First-principles data

Compound, Space group, Case, Method, Mean atomic volume [Å³/atom]
orthorhombic ordered Ge0.5Si2.5C, Amm2, pressurized to 4.5 GPa, TPSS, 15